Calculated properties

| crystal | system | method | remark | ground-state QTAIM charge of Ru [e] | final-state partial charge on Ru from Bader analysis, including the charge of the core hole [e] |
|---|---|---|---|---|---|
| uncovered (0001) face of ruthenium | surface Ru atom (bonded to H and 9 Ru; level with the adsorbate-free surface's top heavy atom; one of 3 alike) beside reacted HCl (split into Cl (on Ru) and H (on Ru)), at a coverage of 0.99/nm² | r2SCAN on r2SCAN+rVV10 geometries | other products may be lower | 0.03 | -0.26 |
| clean RuAl(110) | surface Ru atom (bonded to 6 Al and 4 Ru, and to Cl of the adsorbate; level with the adsorbate-free surface's top heavy atom; one of 3 alike) beside reacted SiCl4 (split into Cl2Si (on Ru) and 2 × Cl (on Al and Ru)), at a coverage of 1.00/nm² | r2SCAN on r2SCAN+rVV10 geometries | other products may be lower | -1.57 | -1.44 |